[DFT (PBEsol)] ZrO₂, (110) surface slab, approximately 7 Å thick, with W on the outermost Zr sites: calculated bandgap energy = 0.30 eV
[rSCAN] antifluorite Mg₂Ge (#225), neutral magnesium antisite on the germanium site, supercell of 24 atoms: calculated E_LUMO − E_HOMO = 0.000 eV
[r2SCAN+D3(BJ)] In₄Se₃S (#6), neutral sulfur vacancy, supercell of 32 atoms: mean outward NN displacement Δr around the defect = -0.278 angstrom, largest displacement of a host atom = 0.461 angstrom
[DFT (r2SCAN)] Ca2Au3Zn6 (P31m), neutral Zn vacancy (7-fold site), 33-atom cell: density of states N(E) averaged over approximately E_F ± 0.4 eV = 0.397 states/eV per atom
[DFT (PBEsol)] Lu₅Rh₃ (#193), neutral lutetium vacancy (3-fold site), 32-atom cell, Rh-rich growth conditions: formation enthalpy = 1.61 eV
[HISS] BaSr₂Ga₂Si₂, (010) surface slab, ~12 Å thick, indexed on the ordered crystal's axes, outermost Ba replaced by Na: calculated bandgap energy = 0.00 eV
[DFT (PBEsol)] ZrTaCSn (#164): single-crystal elastic constant C33 = 265.9 GPa, single-crystal elastic constant C44 = 115.1 GPa, Poisson's ratio (Voigt–Reuss–Hill average) = 0.263, aggregate compressional wave velocity V_P = 5.211 km s⁻¹, polycrystalline transverse sound velocity = 2.954 km s⁻¹, θ_D from the mean sound velocity = 384.9 K
[hybrid DFT (HSE06)] Y₂Cu₂O₅ (#12), (1 0 0) slab, 22.9 Å thick (remark: doubtful): E_vac − E_F = 4.92 eV
[r2SCAN+D3(BJ)+SOC] Au₃In₂Bi₂ (#12): density of states N(E) averaged over approximately E_F ± 0.2 eV = 0.357 states/eV per atom
[MS-B86bl] Y₃Ru₄Bi (#12): atomic volume = 19.1 A^3/atom
[optB88-vdW] Mo₄Se₃Te₅ (#6), antimony replacing selenium (site 3 of 3), on 1 of 6 sublattice sites: calculated maximum bandgap in the neighbourhood of the Fermi energy = 0.558 eV, calculated E_LUMO − E_HOMO = 0.000 eV
[hybrid DFT (HSE06)] Hf₂PtPdGe₂ (#8): lattice parameter along the a axis = 7.470 angstrom, unit cell dimension b = 4.314 angstrom, c-axis lattice parameter = 7.468 angstrom, crystallographic density D_x = 11.76 g/cm^3, average nearest-neighbor distance = 2.633 angstrom, mean nearest-neighbour (NN) distance of palladium for a coordination number of 8 = 2.636 angstrom
[DFT (r2SCAN)] Sc4Ru2GaSn (R-3m), As substituting for Sn, 1 in 4: lattice parameter along the a axis = 4.659 angstrom, c-axis lattice parameter = 22.96 angstrom, mean distance between the dopant and its 14 nearest neighbours = 3.052 angstrom, relative change in mean atomic volume = -1.174 %
[DFT (r2SCAN)] Ta₃O₇F (#65), (0 1 0) slab, 10.7 Å thick: surface energy γ = 1.30 J m-2
[r2SCAN+D4] Ba₂SrS₃ (#71): reciprocal of the direction-averaged inverse hole effective mass = 0.607 m_e
[DFT (r2SCAN)] Hf₁₂TeS₃ (#1): density of states N(E) averaged over approximately E_F ± 0.4 eV = 0.617 states/eV per atom, E_mix (ref. Hf₃Te and Hf₃S, both I4̄) = 23.44 meV atom⁻¹
[DFT (LDA)] La₆In₂Al (#189): density of states N(E) averaged over approximately E_F ± 0.2 eV = 1.344 states/eV per atom
[DFT (r2SCAN)] ZrNbCN (#156), neutral zirconium vacancy, supercell of 36 atoms: density of states N(E) averaged over approximately E_F ± 0.4 eV = 0.289 states/eV per atom
[PET-OMAD-S (machine-learned potential)] In₂Al₂PAs₃ (#156), (112̄0) slab, 6.2 Å thick: surface energy γ = 0.60 J m-2
[mBEEF] Ba3AlSb2O9 (P-3m1), S substituting for O (next to 2 Sb), 1 in 18 (remark: doubtful: it includes the strain energy of another functional's geometry): energy of substitution = 4.04 eV
[PET-OMAD-S (machine-learned potential)] Cs₃RbGe₂Cl₆Br₂ (#38) (remark: doubtful: the cell and its end members may not have kept one structure): E_mix (ref. Cs₂GeCl₃Br and Rb₂GeCl₃Br, both I4mm) = 0.090 meV atom⁻¹
[r2SCAN+rVV10] BaCuCoF₆ (#5), neutral fluorine vacancy (site 3 of 3), supercell of 27 atoms: net magnetic moment of the simulation cell (spin only) = 11 μ_B, maximum local spin moment = 2.707 μ_B
[hybrid DFT (HSE06)] Hf₃Fe₂Cu (#123), (1 1 0) slab, 4.4 Å thick (remark: doubtful): density of states N(E) averaged over approximately E_F ± 0.2 eV = 0.529 states/eV per atom
[DFT (r2SCAN)] MgY3Zn4 (R-3m), neutral Zn vacancy (8-fold site), 32-atom cell: density of states N(E) averaged over approximately E_F ± 0.4 eV = 0.625 states/eV per atom